First-principles data

Compound	Space group	Theory	Remark	Cell volume per atom [Å^3/atom]
La3PdZn	C2/m	PBEsol	-	26.0
Ba3CaMg	Cmcm	r2SCAN	-	51.7
CoPt4Ni	P4/mmm	r2SCAN	-	13.9
BaLaFeO4	I4mm	PBEsol	doubtful	13.9